Ga5N2As3 (R3m), at 12 GPa; HSE; calculated band gap 0.00 eV
RhPt (No. 123); HISS; calculated band gap 0.00 eV
Mg2Cd3S3Te2 (R3m), -1.6% uniaxial strain along [11-20]; GGA-PBEsol; energy relative to the unstrained cell 1.022 meV/atom; uniaxial stress, positive in tension -0.747 GPa
N₂O (No. 62); HSE06+D3(BJ); volume 17.0 Å³ per atom